At the r2SCAN+rVV10 and r2SCAN level, Sr₂SnS₄ in Ama2, No. 40 shows a strongest infrared line of 236 cm-1, a strongest infrared line's intensity of 311 km/mol, a total infrared intensity of 2164 km/mol and a highest polar longitudinal frequency of 381 cm-1.
According to r²SCAN, NaErGeO4 in Pnma has a strongest infrared line of 649 cm-1, a strongest infrared line's intensity of 534 km/mol, a total infrared intensity of 3930 km/mol and a highest polar longitudinal frequency of 861 cm-1.
At the r²SCAN level, In₂Ti₂O₇ in C2/m, No. 12 shows a strongest infrared line of 629 cm-1, a strongest infrared line's intensity of 2860 km/mol, a total infrared intensity of 13421 km/mol and a highest polar longitudinal frequency of 979 cm-1.
At the r2SCAN+U and HSE06 level, NaMnGe₂O₆ in C2/c, No. 15 shows a strongest infrared line of 727 cm-1, a strongest infrared line's intensity of 1363 km/mol, a total infrared intensity of 6948 km/mol and a highest polar longitudinal frequency of 934 cm-1.
According to r2SCAN+U and HSE06, CaMn₂O₂(PO₄)₂ in Fddd, No. 70 has a strongest infrared line of 471 cm-1, a strongest infrared line's intensity of 6857 km/mol, a total infrared intensity of 25018 km/mol and a highest polar longitudinal frequency of 1143 cm-1.
At the r2SCAN and HSE06 level, Nd₃MnAlS₇ in P6₃, No. 173 shows a strongest infrared line of 205 cm-1, a strongest infrared line's intensity of 839 km/mol, a total infrared intensity of 6154 km/mol and a highest polar longitudinal frequency of 496 cm-1.
According to r2SCAN+rVV10 and r2SCAN, Ca4Al2(CO3)(OH)12·5H2O in P1 has a strongest infrared line of 2936 cm-1, a strongest infrared line's intensity of 4329 km/mol, a total infrared intensity of 36283 km/mol and a highest polar longitudinal frequency of 3837 cm-1.
At the r2SCAN+rVV10 and r2SCAN level, WMo₂Se₆ in P-6m2, No. 187 shows a strongest infrared line of 287 cm-1, a strongest infrared line's intensity of 170 km/mol, a total infrared intensity of 211 km/mol and a highest polar longitudinal frequency of 355 cm-1.